Calculated properties

compound  case  functional  remark  result
TiN(111) terminated by a full O overlayer where the next N plane would sit, with one H per three O  reaction butanal → C4H7O* + H* (by C-H scission), A = 0.93 nm² per cell  r²SCAN+rVV10  this method missed its lab check on barriers; a lower path may exist  activation barrier from the adsorbed state 3.55 eV; ETS − E(separated reactants) 2.76 eV
OH- and H-passivated Si(100)-(2×1) with one of each on every dimer and the OH groups lined up on a single side of the row  reaction Si-H* + SiMe3(NMe2) → Si-SiMe3* + HNMe2 (SiMe3(NMe2) = (dimethylamino)trimethylsilane), A = 1.18 nm² per cell  r²SCAN+rVV10  this method missed its lab check on barriers  activation barrier from the adsorbed state 1.50 eV; ETS − E(separated reactants) 0.68 eV
methylated a-SiO₂ representing SiOCH, with surface densities of 2.8 nm⁻² for Si-CH₃ and 1.4 nm⁻² for OH  reaction O-H* + Ru(PhEt)(Et-chd) → O-Ru(Et-chd)(PhEt·H)* (Ru(PhEt)(Et-chd) = (1-ethyl-1,4-cyclohexadiene)(ethylbenzene)ruthenium), A = 1.45 nm² per cell  HSE06-D3(BJ)//r²SCAN+rVV10  r2SCAN+rVV10 missed its lab check on barriers; a lower path may exist; one patch of a glass that a learned potential made; the slab may have a lower form  activation barrier from the adsorbed state 1.57 eV; ETS − E(separated reactants) 0.56 eV
hydrogen-passivated germanium (110) surface  reaction H* + H* → H2(g) (recombinative desorption) at two bonded surface atoms (Ge-H and Sn-H), A = 1.36 nm² per surface cell  RPBE//r²SCAN+rVV10  r2SCAN+rVV10 missed its lab check on barriers; a higher saddle may lie on the way; the surface rearranged as it relaxed  reaction barrier 1.68 eV; reverse barrier from the adsorbed products 1.27 eV
uncovered amorphous InGaZnO₄ surface  etch step (*F)2(*O)2(*OH)GaF → the surface without it + GaF3(g) (GaF3 leaving; once the site has reacted with 3 HF), surface area of 1.16 nm² per cell  r²SCAN+rVV10  not checked against measurements; one patch of a glass that a learned potential made; other bonds change too; the products lie above the transition state; the saddle covers only part of the step; the saddle may be that of another motion  activation energy Ea 1.54 eV; Ea,overall (largest rise from any state to a later one, incl. desorption) 3.77 eV
a-Si₃N₄ with 4.3 NH₂/nm² and 4.3 NH/nm²  reaction N-H* + SiH2I2 → N-SiH2I* + HI, A = 1.16 nm² per cell  HSE06-D3(BJ)//r²SCAN+rVV10  r2SCAN+rVV10 missed its lab check on barriers; its edge-sharing tetrahedra may be unusually reactive; one patch of a glass that a learned potential made; the adsorbed molecule has a nearly broken bond; the slab has a lower form  activation barrier from the adsorbed state 0.44 eV
chlorinated α-Al₂O₃(0001) surface with 5.1 terminal Cl/nm² and 5.1 bridging OH/nm²  etch step *AlCl + HCl(g) → *AlCl-Cl + H (on 1 Cl) (HCl splitting its H-Cl bond), simulation cell of 1.37 nm²  HSE06-D3(BJ)//r²SCAN+rVV10  not checked against measurements  activation energy from the adsorbed state 0.59 eV; relative TS energy (separated reactants = 0) 0.41 eV; overall barrier height (largest energy of any state relative to any preceding state) 0.59 eV
Mo(110) clean surface  reaction TiCl4 → TiCl3* + Cl* (dissociative adsorption), A = 1.12 nm² per surface cell  r²SCAN+rVV10  this method missed its lab check on barriers; no saddle was found; the barrier from the intact adsorbed state is unknown; the path is probably at a poor site  barrier height with respect to the start of the path 0.00 eV